Computed values

With r2SCAN, we obtain for La₂AlCr₂N₅ (Cmcm) a mean atomic volume of 13 Å3/atom.
Calculations on Cs2FeVS4 (F222) with r²SCAN+rVV10 yield a magnetization M of 0.0 Bohr magnetons per atom.
Calculations on Sr₃SnOS₄ (Cm) with r2SCAN yield a magnetization M of 0.0 Bohr magnetons per atom.
Calculations on Mn₂ZnAs₂ (P4₂/nmc) with r2SCAN yield a magnetization M of 0.0 Bohr magnetons per atom.
With r2SCAN, we obtain for Mg₁₄AlCr₃O₆(CO₃)₁₄ (R3) a mean atomic volume of 9 Å3/atom.
With r2SCAN, we obtain for BaCa₂O₃ (P2₁/m) a mean atomic volume of 16 Å3/atom.
Calculations on ZnMnO₂ (P3m1) with r²SCAN+U yield a bulk modulus K of 131 GPa.
Calculations on Mg6SiO8 (Fm-3m) with r2SCAN yield a shear modulus of 121 GPa and a Young's modulus of 289 GPa.
With r2SCAN, we obtain for LiHoCdP₂ (P3̄m1) a formation energy of -1.0 eV atom⁻¹.
Calculations on La₃RuPb (P6₃/mmc) with r2SCAN yield a bulk modulus K of 43 GPa.
Calculations on TaSe (P-3m1) with r²SCAN+rVV10 yield a formation energy of -0.5 eV atom⁻¹.
With r²SCAN+DMFT at 600 K with a fixed double counting, we obtain for Ti₄Fe₃Rh₄Sn₄ (P4̄3m) (double counting: fixed, bands: r2scan, kelvin: 600) a minimum of the magnetic-ion character at the VBM and at the CBM (DMFT, 0 if gapless or if the gap is set by a wide band) of 0.00 %.